Y3ScAl4 in Im-3m, cubic by PBEsol -> density of electronic states g(E) within roughly 0.4 eV on either side of the Fermi level 0.460 states/eV per atom, arithmetic mean of the Voigt and Reuss shear moduli 38.94 GPa, Hill-averaged Young's modulus 98.70 GPa, largest normal-mode wavenumber at the simulation cell's Brillouin-zone center 300.5 cm⁻¹, mixing enthalpy with respect to Pm-3m YAl and Pm-3m ScAl 25.09 meV per atom, Poisson's ratio (Voigt–Reuss–Hill average) 0.267
BaPd5 in P6/mmm, hexagonal by PBEsol -> density of electronic states g(E) within roughly 0.4 eV on either side of the Fermi level 0.866 states/eV per atom
Zr2MoSi2 in P4/mbm, tetragonal, carbon substitutional on silicon, substitution level 1/12 by r2SCAN+SOC -> density of electronic states g(E) within roughly 0.4 eV on either side of the Fermi level 0.358 states/eV per atom
Sn3Ge2Si7 in Cm, monoclinic by r2SCAN+SOC (remark: doubtful: the average over energy may be far from the value at the Fermi level itself, and can even change the other way) -> density of electronic states g(E) within roughly 0.4 eV on either side of the Fermi level 0.082 states/eV per atom
Ba5Sn2Bi in I4/mcm, tetragonal by r2SCAN -> density of electronic states g(E) within roughly 0.4 eV on either side of the Fermi level 0.449 states/eV per atom
Ba3CaSn2O9 in P-3m1, trigonal, neutral missing oxygen atom (next to 1 Ca and 1 Sn), periodic cell with 30 atoms by AM05 -> density of electronic states g(E) within roughly 0.4 eV on either side of the Fermi level 0.631 states/eV per atom
NbRh in Pmma, orthorhombic, chromium substitutional on niobium (site 1 of 2), substitution level 1/12 by PBEsol -> density of electronic states g(E) within roughly 0.4 eV on either side of the Fermi level 0.875 states/eV per atom, spin polarisation near the Fermi level -1.75 %, total magnetic moment per cell 1.107 μ_B, largest local magnetic moment (spin contribution) 1.506 μ_B
Cr5MnSi2 in P-4m2, neutral Mn vacancy, 32-atom cell by optB88-vdW -> density of electronic states g(E) within roughly 0.4 eV on either side of the Fermi level 0.799 states/eV per atom